DFT results

[LDA] TiTaW2 (Imm2), (010) surface, 9.0 Å film: E_vac − EF = 4.9 eV
[HSE] ZrMnPt2 (I4/mmm, No. 139), (100)-oriented surface, 10.0 Å thin film: average DOS within approximately ±0.2 eV of the Fermi level = 0.430 states/eV per atom, spin polarization near EF = -17.20 %, max. atomic spin moment ms = 4.706 μB
[r²SCAN] CsRb2Ag3AsP (R3m) (remark: doubtful): orientationally averaged effective hole mass (harmonic average) = 0.899 m0
[r2SCAN+SOC] Y5InTe4 (I4/m, No. 87) (remark: doubtful: it includes the strain energy of another functional's geometry): heat of formation = -1.4 eV per atom
[r²SCAN] Co5NiCu (R3m, No. 160), (11-20)-oriented surface, 4.9 Å thin film: average nearest-neighbor distance = 2.365 angstrom, slab thickness between the outermost nuclei = 3.630 angstrom, shortest interatomic distance = 2.344 angstrom
[r²SCAN] YMnSi (Pnma, No. 62), neutral Mn interstitial (Mn_{i}), 24-site supercell: largest host-atom relaxation distance = 0.963 angstrom
[PET-MAD-S 1.6 (machine-learned potential)] ZrRhCuSi2 (I-4m2, No. 119), (100)-oriented surface, 5.6 Å thin film: E_surf = 2.2 J/m^2
[GGA-PBEsol] Co4Pt2Cu (R-3m): heat of formation = 0.1 eV per atom
[r²SCAN] Zn2Si (Fm-3m): a-axis length = 5.841 angstrom, mass per unit volume = 5.295 g/cm^3, average nearest-neighbor distance = 2.529 angstrom, mean interatomic distance between zinc and its 4 nearest neighbouring atoms = 2.529 angstrom
[r²SCAN] Fe2Zr3Si4, thin (010)-oriented layer, thickness: approx. 8 Å, indexing: ordered cell (remark: doubtful): E_vac − EF = 4.3 eV
[GGA-PBEsol] Cd5Zn3S7Te (Cm), neutral S vacancy (site 5 of 5), 32-atom cell: calculated largest energy gap near the Fermi level = 1.321 eV, calculated energy gap between occupied and unoccupied states = 1.321 eV
[LDA] MgZnC2N4 (P2/m): atomic volume = 10 A^3/atom
[GGA-PBEsol] Ca2Sn2SeS3 (I4/mmm, No. 139): atomic volume = 24 A^3/atom
[r²SCAN] CaFeIrP2 (I-4m2, No. 119), neutral Ir vacancy defect (Vac_{Ir}), 25-site supercell: average outward relaxation of the first-neighbor shell around the defect = -0.241 angstrom, largest host-atom relaxation distance = 0.255 angstrom
[PET-OMat-S (machine-learned potential)] Ga4B3P7 (Cm), neutral P vacancy (site 6 of 7), 42-atom cell, from the pure elements: formation energy E_f = 2.4 eV
[HSE] Sr5Ta2Sb2O15 (P3m1, No. 156): atomic volume = 13 A^3/atom